{"compound": "c-[C(C(CH)(CH₂))CCHC(CH₂)CHCH]* → c-[C(C(C)(CH₂))CCHC(CH₂)CHCH]* + H* on Ru(101̄5)", "method": "optB88-vdW//rev-vdW-DF2", "remark": "the same calculation in rev-vdW-DF2 missed its lab check", "ETS − EIS, with the adsorbed reactant as initial state [eV]": 0.99}